1. AgAl2O3I [Cm]: DFT (PBEsol) atomic volume 15.7 Å^3/atom
2. HfMo$_2$N [Cmmm, #65]: r2SCAN-L atomic volume 14.6 Å^3/atom